DFT results

thermal atomic layer deposition of Ru on Ru(0001) using Ru3(CO)12 and 1,3-cyclohexadiene, doses: 10 Pa for 2 s then 100 Pa for 10 s, with 5 s purges, chd: 1,3-cyclohexadiene
functional: a mean-field microkinetic model on rev-vdW-DF2 (worse than guessing on published processes)
remark: this model missed its lab check; the model has no sink for the precursor's carbon, so any that stays limits growth; by-products leave only because the model's crowding weakens their binding; unlimited, CVD-like growth from an endless supply of gas, with solid C favoured; may be a numerical spike
net Ru deposition per ALD cycle at 400 °C: 0.86 atoms/nm²